DFT results

## HfO2(-111) (monoclinic, fluorinated, F coverage 18.3 nm⁻²), Si atom (bonded to H and 3 N) of intact adsorbed SiH(NMe2)3, adsorbed at an areal density of 0.76/nm²
r2SCAN+rVV10 results
remark: the surface is metastable, as it has a lower form; a bond of the surface opens
bond length Si-H: 1.47 Å
shortest bond length Si-N: 1.70 Å
longest bond length Si-N: 1.80 Å
height above the adsorbate-free surface's top heavy atom: 3.0 Å

## OH/H-terminated Si0.5Ge0.5(100) (OH on Si and H on Ge of each dimer, alternating sides along the row), surface Si atom (bonded to H, Si and 2 Ge; 1.6 Å below the adsorbate-free surface's top heavy atom) beside reacted SiHMe3 (split into C3H10OSi (with OH from the slab, with no bond to the surface) and H (on Si)), adsorbed at an areal density of 0.82/nm²
r2SCAN+rVV10 results
remark: one random arrangement of the alloy; other products may be lower
bond length Si-H: 1.49 Å
bond length Si-Si: 2.36 Å
shortest bond length Si-Ge: 2.40 Å
longest bond length Si-Ge: 2.44 Å